Computed values

When the reaction La(CH3)* + F* + CH4(g) → La(CH3)2* + HF(g) at a top La atom (originally bonded to 9 F) on LaF3(0001) (1.33 nm² supercell) is calculated with r2SCAN+rVV10 (remark: not checked against measurements), the reaction energy of the ligand's uptake is 3.07 eV.
We ran rev-vdW-DF2//r2SCAN+rVV10 on the reaction Al(SCH3)* + F* + CH3SH(g) → Al(SCH3)2* + HF(g) at the added Al atom (originally bonded to 5 F) on (01-12) face of α-AlF3 after addition of one AlF3 formula unit (1.92 nm² supercell) (remark: not checked against measurements) and found that its reaction energy of the ligand's uptake is 0.46 eV.